Computed values

Formula, Symmetry, Theory, Result
orthorhombic Rh5Ga2P, #55, r²SCAN, "unscreened Drude plasma energy 2.86 eV; minimum principal-axis bare plasma energy ħω_p,min 2.32 eV; position of the lowest plasmon resonance 20.63 eV; fraction of incident sunlight absorbed by an opaque specimen 42 %; luminous transmittance of a 10 nm thick film 19 %; bandwidth of hyperbolic dispersion 0.00 eV"
monoclinic BaPt2As2, #11, r²SCAN, "unscreened Drude plasma energy 4.07 eV; minimum principal-axis bare plasma energy ħω_p,min 2.27 eV; position of the lowest plasmon resonance 12.69 eV; localized surface plasmon resonance quality factor −ε1/ε2 at 633 nm 0.21; fraction of incident sunlight absorbed by an opaque specimen 46 %; luminous transmittance of a 10 nm thick film 42 %"
orthorhombic HfZrAs, #62, r²SCAN, "unscreened Drude plasma energy 2.99 eV; minimum principal-axis bare plasma energy ħω_p,min 2.32 eV; position of the lowest plasmon resonance 18.77 eV; fraction of incident sunlight absorbed by an opaque specimen 47 %; luminous transmittance of a 10 nm thick film 26 %; bandwidth of hyperbolic dispersion 0.00 eV"
tetragonal Pd2CuAl, #123, r²SCAN, "unscreened Drude plasma energy 6.10 eV; minimum principal-axis bare plasma energy ħω_p,min 4.85 eV; position of the lowest plasmon resonance 15.02 eV; localized surface plasmon resonance quality factor −ε1/ε2 at 633 nm 0.55; fraction of incident sunlight absorbed by an opaque specimen 33 %; luminous transmittance of a 10 nm thick film 32 %"
tetragonal Ni12GaSb3, #123, r²SCAN, "unscreened Drude plasma energy 2.72 eV; minimum principal-axis bare plasma energy ħω_p,min 2.18 eV; position of the lowest plasmon resonance 17.09 eV; localized surface plasmon resonance quality factor −ε1/ε2 at 633 nm 0.55; fraction of incident sunlight absorbed by an opaque specimen 38 %; luminous transmittance of a 10 nm thick film 26 %"
tetragonal CaIrPtAl2, #129, r²SCAN, "unscreened Drude plasma energy 4.59 eV; minimum principal-axis bare plasma energy ħω_p,min 3.37 eV; position of the lowest plasmon resonance 14.84 eV; localized surface plasmon resonance quality factor −ε1/ε2 at 633 nm 0.31; fraction of incident sunlight absorbed by an opaque specimen 38 %; luminous transmittance of a 10 nm thick film 24 %"
monoclinic YbCu2Mo3O12, #11, r2SCAN+U, "unscreened Drude plasma energy 0.26 eV; minimum principal-axis bare plasma energy ħω_p,min 0.15 eV; position of the lowest plasmon resonance 11.73 eV; fraction of incident sunlight absorbed by an opaque specimen 84 %; luminous transmittance of a 10 nm thick film 87 %; bandwidth of hyperbolic dispersion 0.00 eV"
orthorhombic Y2In5Ge, #47, r²SCAN, "unscreened Drude plasma energy 5.60 eV; minimum principal-axis bare plasma energy ħω_p,min 5.31 eV; position of the lowest plasmon resonance 12.65 eV; localized surface plasmon resonance quality factor −ε1/ε2 at 633 nm 0.54; fraction of incident sunlight absorbed by an opaque specimen 27 %; luminous transmittance of a 10 nm thick film 16 %"
tetragonal V5W4Rh, #123, r²SCAN, "unscreened Drude plasma energy 4.56 eV; minimum principal-axis bare plasma energy ħω_p,min 3.74 eV; localized surface plasmon resonance quality factor −ε1/ε2 at 633 nm 0.30; fraction of incident sunlight absorbed by an opaque specimen 34 %; luminous transmittance of a 10 nm thick film 20 %; bandwidth of hyperbolic dispersion 0.00 eV"
tetragonal Ca2Zn, #139, r²SCAN, "unscreened Drude plasma energy 4.68 eV; minimum principal-axis bare plasma energy ħω_p,min 4.63 eV; position of the lowest plasmon resonance 9.71 eV; localized surface plasmon resonance quality factor −ε1/ε2 at 633 nm 1.9; fraction of incident sunlight absorbed by an opaque specimen 29 %; luminous transmittance of a 10 nm thick film 58 %"
tetragonal HfCuAu, #107, r²SCAN, "unscreened Drude plasma energy 3.39 eV; minimum principal-axis bare plasma energy ħω_p,min 2.85 eV; position of the lowest plasmon resonance 11.77 eV; fraction of incident sunlight absorbed by an opaque specimen 49 %; luminous transmittance of a 10 nm thick film 21 %; bandwidth of hyperbolic dispersion 0.00 eV"
tetragonal Mg2PdAu, #123, r²SCAN, "unscreened Drude plasma energy 7.71 eV; minimum principal-axis bare plasma energy ħω_p,min 7.60 eV; position of the lowest plasmon resonance 13.92 eV; localized surface plasmon resonance quality factor −ε1/ε2 at 633 nm 2.1; fraction of incident sunlight absorbed by an opaque specimen 19 %; luminous transmittance of a 10 nm thick film 38 %"
tetragonal Rh2FeAl, #123, r²SCAN, "unscreened Drude plasma energy 4.64 eV; minimum principal-axis bare plasma energy ħω_p,min 3.84 eV; position of the lowest plasmon resonance 19.38 eV; fraction of incident sunlight absorbed by an opaque specimen 46 %; luminous transmittance of a 10 nm thick film 21 %; bandwidth of hyperbolic dispersion 0.00 eV"
monoclinic Ti2Pd2Pt5, #12, r²SCAN, "unscreened Drude plasma energy 3.69 eV; minimum principal-axis bare plasma energy ħω_p,min 3.19 eV; fraction of incident sunlight absorbed by an opaque specimen 37 %; luminous transmittance of a 10 nm thick film 11 %; bandwidth of hyperbolic dispersion 0.00 eV; mean interband ε″ (800–2500 nm) 48"
tetragonal PdAg3, #139, r²SCAN, "unscreened Drude plasma energy 7.45 eV; minimum principal-axis bare plasma energy ħω_p,min 7.31 eV; localized surface plasmon resonance quality factor −ε1/ε2 at 633 nm 0.75; fraction of incident sunlight absorbed by an opaque specimen 29 %; luminous transmittance of a 10 nm thick film 39 %; bandwidth of hyperbolic dispersion 0.00 eV"
orthorhombic NiPtSi, #62, r²SCAN, "unscreened Drude plasma energy 5.65 eV; minimum principal-axis bare plasma energy ħω_p,min 4.61 eV; position of the lowest plasmon resonance 21.34 eV; localized surface plasmon resonance quality factor −ε1/ε2 at 633 nm 0.57; fraction of incident sunlight absorbed by an opaque specimen 34 %; luminous transmittance of a 10 nm thick film 31 %"
orthorhombic Au2SnP2, #63, r²SCAN, "unscreened Drude plasma energy 5.15 eV; minimum principal-axis bare plasma energy ħω_p,min 4.97 eV; position of the lowest plasmon resonance 14.43 eV; fraction of incident sunlight absorbed by an opaque specimen 41 %; luminous transmittance of a 10 nm thick film 29 %; bandwidth of hyperbolic dispersion 0.00 eV"
cubic Sr2Pt, #225, r²SCAN, unscreened Drude plasma energy 1.60 eV; position of the lowest plasmon resonance 2.84 eV; transparency window width above the plasmon energy 0.00 eV; localized surface plasmon resonance quality factor −ε1/ε2 at 633 nm 0.79; fraction of incident sunlight absorbed by an opaque specimen 43 %; luminous transmittance of a 10 nm thick film 46 %
orthorhombic ordered Hf0.5Zr0.5Cu3, #25, r²SCAN, "unscreened Drude plasma energy 4.25 eV; minimum principal-axis bare plasma energy ħω_p,min 3.61 eV; position of the lowest plasmon resonance 14.30 eV; fraction of incident sunlight absorbed by an opaque specimen 43 %; luminous transmittance of a 10 nm thick film 27 %; bandwidth of hyperbolic dispersion 0.00 eV"
rhombohedral LaPdPtIn, #160, r²SCAN, "unscreened Drude plasma energy 5.08 eV; minimum principal-axis bare plasma energy ħω_p,min 3.59 eV; position of the lowest plasmon resonance 11.58 eV; localized surface plasmon resonance quality factor −ε1/ε2 at 633 nm 0.15; fraction of incident sunlight absorbed by an opaque specimen 40 %; luminous transmittance of a 10 nm thick film 39 %"
LaMg2Zn, Cmcm, r²SCAN, "unscreened Drude plasma energy 3.43 eV; minimum principal-axis bare plasma energy ħω_p,min 2.87 eV; position of the lowest plasmon resonance 11.19 eV; localized surface plasmon resonance quality factor −ε1/ε2 at 633 nm 0.53; fraction of incident sunlight absorbed by an opaque specimen 32 %; luminous transmittance of a 10 nm thick film 21 %"
tetragonal Pt7InSb2, #139, r²SCAN, "unscreened Drude plasma energy 5.02 eV; minimum principal-axis bare plasma energy ħω_p,min 4.73 eV; localized surface plasmon resonance quality factor −ε1/ε2 at 633 nm 0.38; fraction of incident sunlight absorbed by an opaque specimen 36 %; luminous transmittance of a 10 nm thick film 21 %; bandwidth of hyperbolic dispersion 0.00 eV"
orthorhombic ordered Mg1.5Zn0.5Pt, #65, r²SCAN, "unscreened Drude plasma energy 7.02 eV; minimum principal-axis bare plasma energy ħω_p,min 6.97 eV; position of the lowest plasmon resonance 14.41 eV; localized surface plasmon resonance quality factor −ε1/ε2 at 633 nm 1.8; fraction of incident sunlight absorbed by an opaque specimen 20 %; luminous transmittance of a 10 nm thick film 31 %"
La2Ga2Sn, P4/mbm, r²SCAN, "unscreened Drude plasma energy 2.38 eV; minimum principal-axis bare plasma energy ħω_p,min 1.88 eV; position of the lowest plasmon resonance 12.71 eV; localized surface plasmon resonance quality factor −ε1/ε2 at 633 nm 0.09; fraction of incident sunlight absorbed by an opaque specimen 41 %; luminous transmittance of a 10 nm thick film 20 %"